Calculated properties

Q: What does r²SCAN+rVV10 give for C<sub>16</sub>H<sub>12</sub>N<sub>2</sub>O<sub>2</sub> (P-1, no. 2)?
A: The average electron effective mass is 2.50 m_e.

Q: What does r²SCAN+rVV10 give for CsAgCu2Cl4 (I222)?
A: The average electron effective mass is 0.60 m_e.

Task: estimate the r²SCAN result for NaO<sub>2</sub>Pu (C2/c, no. 15).
Answer: average electron effective mass 6.80 m_e

Task: estimate the r²SCAN result for CdIr<sub>2</sub>O<sub>6</sub> (P-31m, no. 162).
Answer: average electron effective mass 3.70 m_e

Q: What does r²SCAN+rVV10 give for Cd3ZnTe4 (I-42m)?
A: The average electron effective mass is 0.10 m_e.

Q: What does r²SCAN give for N<sub>2</sub>OZr<sub>2</sub> (P1, no. 1)?
A: The average electron effective mass is 0.70 m_e.

Task: estimate the r²SCAN+rVV10 result for CsS<sub>5</sub>TaV (P-1, no. 2).
Answer: average electron effective mass 2.90 m_e

Q: What does r²SCAN give for CaNaO<sub>4</sub>V (Cmcm, no. 63)?
A: The average electron effective mass is 2.60 m_e.

Task: estimate the r²SCAN+rVV10 result for Br<sub>6</sub>InTl<sub>2</sub>Tm (R3, no. 146).
Answer: average electron effective mass 1.50 m_e

Task: estimate the r²SCAN result for Cm5Tc2O12 (C2/m).
Answer: average electron effective mass 32.00 m_e

Q: What does r²SCAN+rVV10 give for BiEuNa<sub>3</sub>Sb<sub>2</sub>Sr<sub>2</sub> (Amm2, no. 38)?
A: The average electron effective mass is 0.23 m_e.

Task: estimate the r²SCAN result for Pd<sub>2</sub>RbS<sub>3</sub> (R-3m, no. 166).
Answer: average electron effective mass 0.52 m_e

Q: What does r²SCAN+rVV10 give for Fr2KNbTe4 (I-42m)?
A: The average electron effective mass is 0.91 m_e.

Q: What does r²SCAN+rVV10 give for AlCsGeSe<sub>3</sub> (Cmcm, no. 63)?
A: The average electron effective mass is 0.21 m_e.

Task: estimate the r²SCAN+rVV10 result for FMnRaSb (P4/nmm, no. 129).
Answer: average electron effective mass 2.00 m_e

Q: What does r²SCAN give for BaMnO2Se (Cmcm)?
A: The average electron effective mass is 6.20 m_e.

Task: estimate the r²SCAN result for CuF<sub>5</sub>PdRb (Pnma, no. 62).
Answer: average electron effective mass 24.00 m_e

Task: estimate the r²SCAN+rVV10 result for Br<sub>4</sub>RbTlZn (P2<sub>1</sub>/m, no. 11).
Answer: average electron effective mass 0.73 m_e

Task: estimate the r²SCAN result for IrO<sub>6</sub>YZr (P-31c, no. 163).
Answer: average electron effective mass 9.80 m_e

Task: estimate the r²SCAN result for CuSe<sub>3</sub>SnY (P2<sub>1</sub>/m, no. 11).
Answer: average electron effective mass 0.56 m_e

Q: What does r²SCAN+rVV10 give for C<sub>7</sub>H<sub>15</sub>NO<sub>4</sub> (P2<sub>1</sub>, no. 4)?
A: The average electron effective mass is 25.00 m_e.

Q: What does r²SCAN+rVV10 give for DyK<sub>3</sub>Pr<sub>2</sub>Te<sub>6</sub> (C2/m, no. 12)?
A: The average electron effective mass is 0.49 m_e.

Task: estimate the r²SCAN+rVV10 result for BrCl<sub>2</sub>Y (C2/m, no. 12).
Answer: average electron effective mass 1.20 m_e

Task: estimate the r²SCAN result for Ca<sub>2</sub>MgO<sub>3</sub> (P-3m1, no. 164).
Answer: average electron effective mass 0.71 m_e